crystal  space group  case  method  remark  result
iridium (Ir)  No. 225  substitutional Ti (Ir site) at the 1/2⟨110⟩ dislocation of edge character, 1/2⟨110⟩(111) slip system, dislocation line along ⟨112⟩, one defect every 9.4 Å along the dislocation  DFT (PBEsol)  the same calculation in r2SCAN missed its lab check in other metals  binding energy to the dislocation (positive if they attract) 0.48 eV
ZrO2:Mg (Pca2₁, 3.12% cation-site substitution, 1.56% of O sites vacant for charge balance)  -  in-plane lattice fixed to the polar phase's (001) plane at -2% biaxial strain, most stable orientation of this phase, one Zr31MgO63 special quasirandom structure  DFT-LDA  not checked against measurements  energy relative to the polar Pca21 film -25.3 meV per formula unit
titanium monocarbide (TiC)  No. 225  one B atom captured by the Ti monovacancy  RPBE on rescaled r2SCAN geometries  not checked against measurements; the lone vacancy reconstructs, with host C displaced off the lattice sites  log10 of the vacancies per host atom needed to trap half of the B (100 °C) -34.0; log10 of the vacancies per host atom needed to trap half of the B (400 °C) -19.2; log10 of the vacancies per host atom needed to trap half of the B (800 °C) -12.3
Cl-terminated Si(001)-2×1 (except at the reaction site)  -  reaction Al(CH3)3(g) → Al(CH3)2* + CH3* (dissociative adsorption) at the two atoms of one dimer (bare Si and bare Si), cell area 2.36 nm²  r2SCAN+rVV10  this method missed its lab check on barriers; no saddle was found  activation barrier (from the start of the path) 0.00 eV
nickel monosilicide (NiSi)  No. 62  freestanding 1.84 nm (010) film, 11 atomic layers thick, top surface covered by an ordered hydrogen overlayer at 3.5 atoms nm⁻², T = 300 K, current ∥ [001]  RPBE on rescaled r2SCAN geometries  not checked against measurements  ballistic conductance per width 8.31 G₀/nm; ballistic conductance per cross-sectional area 0.345 ×10¹⁵ S/m²; ratio to the bulk's ballistic conductance per area 0.705; ratio to the bulk's conductivity (at the same constant relaxation time) 0.396; ratio to the clean film's ballistic conductance (along the same crystal direction) 0.821
gaseous FeCpCl(CO)2⁺  -  doublet, cation of: dicarbonylchloro(cyclopentadienyl)iron  ωB97X-D3(BJ)  -  shortest Fe-C distance (center to ligand) 1.894 Å; longest Fe-C distance (center to ligand) 2.116 Å; Fe-Cl distance 2.141 Å; C-Fe-C angle 90 degrees; C-Fe-Cl angle 91 degrees; smallest C-Fe-Cp angle 124 degrees
6-atom Rh cluster on α-SiO2(101) (cristobalite) with a surface F density of 4.9 nm⁻²  -  putative global minimum, unreacted with the surface  DFT (PBEsol)  the same calculation in r2SCAN+rVV10 missed its lab check; rests on an intact structure that is metastable against reacting with the surface  energy to split into adsorbed clusters of 4 and 2 atoms 5.04 eV; energy to split into adsorbed clusters of 3 and 3 atoms 5.51 eV
beta-silicon nitride  No. 176  Fe at an interstitial site, 1 × 10^20 defects per cm^3, each with charge +1 and 3 unpaired electrons, no scattering by free carriers, mean over crystal directions  PBEsol (partly with r2SCAN force constants) + T-matrix and Boltzmann transport  the same calculation in r2SCAN missed its lab check on dopants that give free carriers; the defect's scattering is probably a little low; leaves out scattering by the defect's spin or reorientation; this method makes the pure crystal's conductivity far too high  lattice thermal conductivity at 300 K (with only the defect's force-constant change, as if it had no mass) 140 W/(m K)
aluminum arsenide (AlAs)  No. 216  Ga_Al at the (110) APB, with an in-plane translation away from the ideal structure, q = 0  r2SCAN meta-GGA  not checked against measurements  segregation energy (on the site nearest the fault plane, negative if bound) -0.387 eV
the gas-phase dissociative ionization e⁻ + SnBrI → SnI⁺ + Br + 2 e⁻  -  -  CCSD(T)//ωB97X-D3(BJ)  not checked against measurements  thermochemical threshold energy at 0 K 10.21 eV
W segregant at the Σ3 (111)[1-10] STGB in bcc Mo  -  replacing the most tightly squeezed molybdenum atom, one solute atom for every 0.69 nm²  r2SCAN meta-GGA  this method missed its lab check  segregation energy from a substitutional site in bulk Mo (negative if bound) 0.10 eV
intermediate in the aqueous cleavage of the Ge-O bond of Ge(GeH3)3-OH (a cluster model of germanium) by H2O2 (keeping its O-O bond)  -  3 further explicit waters, etchant at 1 mol/L, associative path; at this point: adduct  ωB97M-V/SMD//B3LYP-D4  -  Ge-O Wiberg bond order (bond to the leaving group) 0.46; intrinsic atomic orbital charge on the central Ge 0.45 e; intrinsic atomic orbital charge on the leaving O -0.90 e
second transition state in the aqueous cleavage of the Si-Si bond of Si(OSiH3)2(SiH3)-SiH3 (a cluster model of silicon under its native oxide) by HF2⁻  -  3 further explicit waters, etchant at 1 mol/L, associative path; at this point: Si-Si breaks  ωB97M-V/SMD//B3LYP-D4  -  Si-Si Wiberg bond order (bond to the leaving group) 0.24; intrinsic atomic orbital charge on the central Si 1.46 e; intrinsic atomic orbital charge on the leaving Si -0.20 e
the product complex of the gas-phase ligand exchange InF3 + AlI3 → InF2I + AlFI2  -  singlet  ωB97X-D3(BJ)  -  entropy at 298 K and 1 bar relative to the separated reactants -158.1 J/(mol K); In-I distance (additional bond between the two reactants) 2.71 Å; In-I Mayer bond order (additional bond between the two reactants) 0.69; F-Al distance (additional bond between the two reactants) 1.74 Å; F-Al Mayer bond order (additional bond between the two reactants) 0.77; total Hirshfeld charge on the first reactant's atoms -0.28 e
a-InGaZnO (In:Ga:Zn = 5:1:6)  -  O atom (bonded to 1 In, 1 Ga and 1 Zn; to 2 In, 1 Ga and 1 Zn without the defect; 2.68 Å from the defect) at an O vacancy (charge +2; the missing O was bonded to 2 In and 1 Ga; nearest metals In at 2.2 Å, Ga at 2.5 Å, Zn at 3.2 Å, Zn at 3.3 Å and In at 3.3 Å)  LAK on r2SCAN geometries  such values missed their lab check; a learned potential made the glass; includes a lasting rearrangement of the glass  quadrupole coupling C_Q of ¹⁷O 4.20 MHz
pre-reaction complex of the gas-phase protolysis MoCl4 + HN(CH3)2 → Mo(N(CH3)2)Cl3 + HCl  -  spin triplet  ωB97X-D3(BJ)  -  H-Cl distance (bond that the reaction forms) 2.97 Å; H-Cl Mayer bond order (bond that the reaction forms) 0.00
reaction RuO3(g) + e⁻ → RuO2⁻(g) + O(g)  -  -  PBE0-D3(BJ)//ωB97X-D3(BJ)  not checked against measurements  thermochemical threshold energy at 0 K 1.89 eV
wurtzite Al0.75Sc0.25N alloyed with Ga at 8.33% of the cation sites  -  (0001) film, 0% biaxial strain, one Al32Sc12Ga4N48 SQS  r2SCAN+rVV10  -  mean Bader charge of Al 2.50 e; mean Bader charge of Ga 1.64 e; mean Bader charge of Sc 1.89 e; mean Bader charge of N -2.27 e
gaseous [WBr5]2  -  -  PBE0-D3(BJ)  a ground state's spin is unsure  energy of the broken-symmetry singlet relative to the triplet 1.1 kJ/mol
aluminium oxide (Al2O3)  -  PKA on the Al sublattice, corundum phase, site bonded to 6 oxygen atoms, 190-atom box at 0 K, knock-on in the [1 -0.12 -0.88 -0.05] direction, 38° from head-on with a bonded neighbor, initial line of flight missing the aluminum atom 2.7 Å ahead by 0.8 Å  r2SCAN molecular dynamics  not checked against measurements  energy stored in the relaxed damage (after a recoil of 81 eV) 11.68 eV; energy stored in the relaxed damage (after a recoil of 88.7 eV) 11.49 eV
adsorbate-free Rh (111) facet  -  C atom (bonded to 2 H, O and C; one of 4 alike) of intact adsorbed Si(OEt)4, adsorption density 1.01 nm⁻²  r2SCAN on r2SCAN+rVV10 geometries  -  Bader charge of C (ground state) 0.44 e; range of the initial-state C 1s shifts over the like atoms (highest less lowest) 0.44 eV
fluorinated (-111)-oriented slab of monoclinic HfO2 with 18.3 × 10¹⁴ fluorine atoms per cm²  -  reaction Hf(dmae)2* + 2 F* → Hf vacancy + HfF2(dmae)2(g) (dmae = 2-dimethylaminoethoxide) at a top Hf atom (originally bonded to already come out onto the surface, 6.3 Å from its site, and has 6 F), surface: rebuilt, cell area: 1.31 nm²  rev-vdW-DF2//r2SCAN+rVV10  not checked against measurements; includes a rearrangement of the surface; the last uptake includes an O atom's return to its site; the surface has many rebuilt forms, and lower ones may exist; the surface is metastable, as it has a lower form  desorption energy of the etch product 3.32 eV
adsorbate-free Ru (0001) facet  -  B atom (in B2H5; bonded to 3 H and B, and to 2 Ru of the surface) of reacted B2H6 (split into B2H5 (on Ru) and H (on Ru)), adsorption density 0.99 nm⁻²  r2SCAN ΔSCF on r2SCAN+rVV10 geometries  its lab check passed, but had no case like this; other products may be lower  core-level B 1s binding energy (from the Fermi level, calibrated to one measured line) 188.94 eV
a-InGaZnO (In:Ga:Zn = 2:1:2)  -  O atom (bonded to 2 In and 1 Zn at 1.90 to 2.22 Å), melt-quench model no. 4, without defects  LAK on r2SCAN geometries  such values missed their lab check; a learned potential made the glass; the sign means little, as η is near 1  quadrupole coupling C_Q of ¹⁷O 5.10 MHz
Hf0.5Zr0.5O2:Er (Pca2₁, 6.25% cation-site substitution, 1.56% of O sites vacant for charge balance)  -  fully relaxed at zero stress, one Hf15Zr15Er2O63 special quasirandom structure, uniform switching path that exchanges the polar and spacer layers  r2SCAN meta-GGA  the same calculation in r2SCAN+rVV10 missed its lab check; real films switch at far lower fields  intrinsic coercive field from the path's steepest slope (forward) 10.7 MV/cm; intrinsic coercive field from the path's steepest slope (backward) 8.9 MV/cm
2H-tungsten diselenide  No. 194  Mg at an interstitial site, under the most favourable growth conditions for the dopant, Δμ_Mg = -2.03 eV relative to the elemental phase  r2SCAN+rVV10 with HSE06 band edges  a lower state may be missing; not checked against measurements  formation energy with Fermi level at valence band top (charge +2) 1.33 eV; formation energy with Fermi level at valence band top (charge +1) 2.53 eV; formation energy with Fermi level at valence band top (charge 0) 3.94 eV; formation energy with Fermi level in mid gap 2.83 eV
titanium (Ti)  No. 194  Al randomly substituted for Ti, 3.1 defects per 100 lattice sites  LDA on PBEsol geometries  -  density of states at the Fermi level 0.95 states/(eV atom)
TiBr4/NH3 thermal ALD of TiN (TiBr4 dosed first) on N/Ti-terminated TiN(100)  -  doses: 10 Pa for 2 s then 100 Pa for 10 s, with 5 s purges  a mean-field microkinetic model on rev-vdW-DF2 (worse than guessing on published processes)  this model missed its lab check; the model lacks some of a nitride's states, so a lack of growth may be false; whether it grows is reversed if a metal atom can join or leave the film with one halogen; no growth of TiN; that may be false, as this functional puts deposition too far uphill  net N growth per cycle (100 °C) 0.00 atoms/nm²; net Ti growth per cycle (100 °C) 0.00 atoms/nm²; net N growth per cycle (200 °C) 0.00 atoms/nm²; net Ti growth per cycle (200 °C) 0.00 atoms/nm²; net N growth per cycle (300 °C) 0.00 atoms/nm²; net Ti growth per cycle (300 °C) 0.00 atoms/nm²
(000-1) surface of GaN, hydrogen-terminated away from the reaction site  -  reaction CH3* + H* → CH4(g) (recombinative desorption) at two neighbouring top atoms (N-CH3 and N-H), H on 3 of every 4 surface atoms, 1.05 nm² slab cell  r2SCAN+rVV10  not checked against measurements  reaction energy (to the separated products) 3.69 eV
amorphous ternary oxide containing indium and gallium in a mole ratio of 1 to 5  -  O atom (bonded to 3 Ga at 1.85 to 1.95 Å), melt-quench model no. 2, without defects  LAK on r2SCAN geometries  such values missed their lab check; a learned potential made the glass  quadrupole coupling C_Q of ¹⁷O 5.30 MHz
rutile titania  No. 136  O vacancy, charge +2, atom: Ti with 5 O at 1.78 to 1.93 Å, 2.3 Å from the defect  PBEsol ΔSCF on r2SCAN geometries  such values missed their lab check, which had only other elements  core-level Ti 2p binding-energy shift (relative to the perfect crystal) -0.28 eV
the aqueous cleavage of the Si-N bond of Si(NHSiH3)2(NH2)-NH2 (a cluster model of silicon nitride) by F⁻  -  3 further explicit waters, etchant at 1 mol/L, associative path  B3LYP-D4/C-PCM  this method missed its lab check; ωB97M-V's Si-N barriers are far below those from measured etch rates  Gibbs energy rise at 25 °C (between the two points that set ωB97M-V's barrier) 68.5 kJ/mol